Simulation summary

Q: What does r²SCAN+rVV10 give for dichlorodimethylsilane adsorbed on amorphous HfO2 surface with an OH density of 6.7 nm⁻² (1.19 nm² supercell) (remark: includes a rearrangement of the surface; one patch of a glass that a learned potential made; the adsorbed molecule has a nearly broken bond)?
A: The shortest distance from the molecule's Si to the surface's O is 1.72 Å, the shortest distance from the molecule's Cl to the surface's Hf is 2.81 Å, the shortest distance from the molecule's Cl to the surface's H is 2.15 Å, the elongation of the molecule's most stretched Si-Cl bond on adsorption is 21 % and the net Bader charge of the adsorbed molecule is 0.07 e.